At the r2SCAN level, In4GaAs3N8 (space group P3m1) shows a density ρ of 6.135 g cm⁻³, an avg. NN distance r$_{NN}$ of 2.041 angstrom, a cell length a of 3.603 angstrom, a c of 20.85 angstrom and a mean distance d$_{avg}$ of the 4 nearest atoms from the As site of 2.062 angstrom.
At the PBEsol level, W$_{3}$NbSi$_{8}$ (space group Cmmm, #65) (uniaxial strain ∥ [010]: +2%) shows a mean atomic volume of 14 Å^3/atom.